DFT results

| Formula | Space group | Method | Remark | Result |
|---|---|---|---|---|
| lithium pertechnetate | Cmcm | r2SCAN meta-GGA | - | formation enthalpy -1.79 eV/atom |
| Sc5Sn3 | P6_3/mcm | r2SCAN meta-GGA | - | bulk elastic modulus 77 GPa |
| SrAu5Al2As | P1 | r2SCAN meta-GGA | - | formation enthalpy -0.51 eV/atom |
| Nb2MnBe2Al | Cmcm | r2SCAN meta-GGA | - | formation enthalpy -0.25 eV/atom |
| BaMnO2 | Pna2_1 | r2SCAN meta-GGA | - | maximum altermagnetic splitting ΔE_max 0.08 eV; avg. altermagnetic splitting ΔE_avg 0.010 eV; energy by which the lowest altermagnetic ordering is favored over its best non-AM competitor 27.2 meV per magnetic atom |
| BaGa2GeTe5 | P-1 | r2SCAN meta-GGA | - | formation enthalpy -0.73 eV/atom |
| SbNS2F6 | C2/m | r2SCAN+rVV10 | - | net magnetic moment μ 0.00 Bohr magnetons per atom |
| Mo2FeNi3Si3 | Pnma | r2SCAN meta-GGA | - | bulk elastic modulus 219 GPa |
| Co5AlSi2 | Immm | r2SCAN meta-GGA | - | volume 10.8 Å^3/atom |
| MnCu2 (103) surface | I4/mmm | r2SCAN meta-GGA | - | surface energy σ 1.78 J/m² |
| CrZrSe3F | C2/m | r2SCAN+rVV10 | the magnetic order is undecided | net magnetic moment μ 0.50 Bohr magnetons per atom |
| Al2Sn3N4 | P3m1 | r2SCAN+rVV10 | - | max. atomic moment 0.17 μ_B; saturation magnetic polarisation Js 0.00 T; absolute spin polarisation at the Fermi level 10 %; E(lowest non-FM order) − E(FM) 10 meV per magnetic atom |